We ran r2SCAN on N substituting for Se in ordered Mg$_{0.125}$Zn$_{0.875}$Se (space group F$\bar{4}$3m, cubic) (ordered alloy, 16e site, 3 Zn + 1 Mg neighbours at a mean 2.47 Å) and found that its distance from the N atom to its nearest neighbour, Zn (charge 0) is 2.04 Å and its displacement of the N atom from the lattice site (charge 0) is 0.16 Å.